low-density amorphous structure of InGaZnO₄ at 5.24 grams per cubic centimetre, Ga atom (bonded to 4 O; to 5 O without the defect; 3.25 Å from the defect) at interstitial H (charge -1; as a hydroxyl; nearest metals Ga at 2.5 Å, In at 2.8 Å, Zn at 3.1 Å, Ga at 3.2 Å and Zn at 5.4 Å)
functional: r²SCAN
remark: such values missed their lab check; a learned potential made the glass; it may ionize in a larger cell; metals trap two of the electrons, and in HSE06 such forms are almost never as stable as charge +1; includes a lasting rearrangement of the glass; the sign means little, as η is near 1
⁷¹Ga quadrupolar coupling constant C_Q: 21.8 MHz
η (EFG): 0.95